DFT results

[a thermal average over PBEsol's bands (fitted to HSE06's)] CsH (Pm-3m), carriers: holes: holes' conductivity mass on HSE06's bands = 0.529 mₑ
[r2SCAN meta-GGA] BeHSCl (Cc): density = 1.89 g/cm³